Simulation summary

[DFT (PBE)] D022 VPt3 [I4/mmm]: density = 17.64 g/cm³, energy above competing phases = -12 meV/atom, cohesive energy = 5.96 eV/atom, states at Fermi level = 0.84 per eV per atom
[r2SCAN meta-GGA] BeMn [P6₃mc]: formation energy = -0.1 eV/atom
[BEEF-vdW] hexagonal La₂O₃: density = 6.42 g/cm³; vs experimental value: density = 6.51 g/cm³ (hexagonal, X-ray)
[PBE+U] Cr₃Mn₂LiO₈ [R3m] (remark: the magnetic order is undecided): net magnetic moment = 1.2 μB/atom
[HSE06 hybrid DFT] CoCsO₂ [I4̄2d]: calculated least direct gap = 3.05 eV, density = 5.17 g/cm³
[r²SCANh] Sr2Ta2O7 [Cmcm]: calculated band gap = 4.3 eV; vs experimental value: band gap = 4.6 eV (powder)
[r2SCAN meta-GGA] KHf2Se6 [Immm]: volume = 25 Å³/atom
[r2SCAN meta-GGA] CeOsB4 [Cmmm]: formation energy = -0.6 eV/atom
[r2SCAN meta-GGA] NaFeSe2 [Pmc21]: largest atomic moment = 3.48 μB, magnetisation = 0.00 T, lead of parallel spins over the best other order = -434.7 meV per magnetic atom
[DFT (PBE)] KF [Fm3̄m]: density = 2.42 g/cm³, energy above competing phases = -1348 meV/atom, cohesive energy = 3.73 eV/atom; vs experimental value: density = 2.48 g/cm³ (cubic, 298 K), cohesive energy = 175.8 kcal/mol
[DFT (PBE)] orthorhombic Re₂U: largest atomic moment = 0.32 μB, magnetisation = 0.07 T, size of the spin polarisation at Fermi level = 14 %, lead of parallel spins over the best other order = 2 meV per magnetic atom
[r2SCAN meta-GGA] AlAuNb [P6₃/mmc]: volume = 17 Å³/atom
[r2SCAN meta-GGA] InAu₃ [I4/mmm]: formation energy = -0.1 eV/atom
[r2SCAN meta-GGA] CuLi₅S₃ [Imm2]: formation energy = -1.3 eV/atom
[r2SCAN meta-GGA] NiHf₂SiP [P6₃/mmc]: net magnetic moment = 0.0 μB/atom
[a learned potential, which relaxed it where DFT didn't] Pt₂PbI₆ [P2₁/c]: volume, as a learned potential alone relaxes it = 34.46 Å³ per atom, formation energy, as a learned potential alone relaxes it = -0.202 eV per atom, energy above rivals, as a learned potential alone relaxes it = 96 meV per atom
[r²SCAN+U] Fe₂Li₃O₅ [C2]: formation energy = -1.9 eV/atom
[r2SCAN meta-GGA] ZnMoB [Cmcm]: net magnetic moment = 0.0 μB/atom
[r2SCAN meta-GGA] PO2 [Cm]: formation energy = -1.9 eV/atom
[r²SCAN+U] Ni₃LiNa₂O₈ [Pm]: calculated least direct gap = 0.14 eV
[r2SCAN meta-GGA] Mo₃B₄ [Immm]: net magnetic moment = 0.0 μB/atom
[r²SCAN+U] Pd₁₂Mn₆Na₅O₃₆ [Cm]: density = 5.15 g/cm³
[HSE06 hybrid DFT] RbTlF4 [P-3m1]: calculated least direct gap = 5.20 eV, density = 5.98 g/cm³, energy above competing phases = 52 meV/atom; vs experimental value: RbTlF4 (Pca21): density = 5.77 g/cm³ (measured density)
[r2SCAN meta-GGA] MoRb₂O₄ [Fddd]: net magnetic moment = 0.0 μB/atom